First-principles data

HfCoNiSi2 (I-4m2) by PET-OMat-S (machine-learned potential) (remark: without LO-TO splitting) → ω_max(Γ) 508 cm⁻¹
WMo3 (Cmmm) by EAM (force field) (remark: without LO-TO splitting) → ω_max(Γ) 280 cm⁻¹